Computed values

formula & space group & system & functional & remark & result & measured \\
\hline
CrGe$_2$Se$_3$ & Immm, orthorhombic & - & optB88-vdW & - & net magnetic moment 0.67 μB/atom & - \\
Pb$_2$ZrTiO$_6$ (PZT 50/50) & P4mm, tetragonal & - & SevenNet-l3i5 (machine-learned potential) & - & volume 14.4 Å³/atom & - \\
CoNiSi$_4$ & R-3m, rhombohedral & uniaxial strain ε = +1.5% along [0001] & GFN1-xTB (tight binding) & - & energy relative to the unstrained cell 1.119 meV/atom; uniaxial stress, positive in tension 1.618 GPa & - \\
Y$_2$Al$_3$B$_3$N$_8$ & Pm, monoclinic & - & LAK & - & hole mass (harmonic mean over directions) 1.518 m_e & - \\
SrAl2PbO6 & P4/mmm & - & SCAN & - & density of states within about 0.2 eV of the Fermi level 0.555 states/eV per atom & - \\
RbSn$_2$N$_3$O$_{12}$ & R-3, rhombohedral & - & PBEsol+D3 & - & hole mass (harmonic mean over directions) 2.741 m_e & - \\
Al$_2$PN & P-4m2, tetragonal & - & DFT-PBE & - & formation energy -0.73 eV/atom & - \\
LiAgF$_2$ & C2/m, monoclinic & - & DFT-PBE & doubtful: it includes the strain energy of another functional's geometry & energy relative to the Cm structure -35.63 meV/atom & - \\
HfZr$_2$TiSi$_4$ & Pm, monoclinic & uniaxial strain ε = +2% along [001] & DFT-PBE & - & lattice constant a 6.861 Å; lattice constant b 3.748 Å; lattice constant c 10.66 Å; density 6.314 g/cm³; mean distance to the nearest neighbour 2.580 Å; shortest distance from Hf to its first shell of neighbours 2.693 Å & - \\
CdHgBr$_4$ & P-4m2, tetragonal & under biaxial strain of +2% in the (001) plane & PBE+D3 & - & volume 34.1 Å³/atom & - \\
Ta$_2$O$_5$ (tantalum pentoxide) & Pbam, orthorhombic & - & DFT-PBE & - & theoretical band gap 3.04 eV & Ta2O5 (phase not stated): band gap = 4.0 eV (n-type) \\
zinc-blende BP & F-43m & - & HSE06@PBE & - & theoretical band gap 1.98 eV & band gap = 2.0 eV (298 K) \\